{"formula": "Ga3CuBa4", "sg": "Pmm2", "xc": "r2SCAN", "volume [A^3/atom]": 34}
{"formula": "Ni2SrGe", "sg": "R-3m", "xc": "r2SCAN", "C11 [GPa]": 195, "C12 [GPa]": 76.3, "C13 [GPa]": 25.3, "C33 [GPa]": 121, "C44 [GPa]": 15.9, "C14 [GPa]": 0.6}
{"formula": "Ga3LaCaOS6", "sg": "P2_1", "xc": "r2SCAN", "effective mass of holes in the b direction [mₑ]": 1.6, "hole effective mass at 7° from the c axis [mₑ]": 2.0, "m* of holes at 7° from the normal to (100) [mₑ]": 2.5}
{"formula": "C32H24N2O14Rh2", "sg": "P-1", "xc": "r²SCAN+rVV10", "effective hole mass parallel to a [mₑ]": 0.82}